DFT results

- single Ni adatom on 1.5% biaxially tensile-strained W(110): transition-state theory on r2SCAN+rVV10 (remark: not checked against measurements) single-path hopping rate in the most favourable direction at 25 °C 5300 s⁻¹, single-path hopping rate in the most favourable direction at 100 °C 240000 s⁻¹, single-path hopping rate in the most favourable direction at 250 °C 1.8e+07 s⁻¹, single-path hopping rate in the most favourable direction at 400 °C 2e+08 s⁻¹